Computed values

According to LDA, the Sc-Pt-Cu compound ScPtCu4 (F-43m) (in the unit cell of LuPtCu4) has an average nearest-neighbor distance of 2.544 Å and an average distance from the Sc site to its 16 nearest neighbors of 2.858 Å.

According to LDA, the manganese mercury telluride MnHgTe2 (R3m) (remark: not the ground state) has a computed bandgap of 0.00 eV.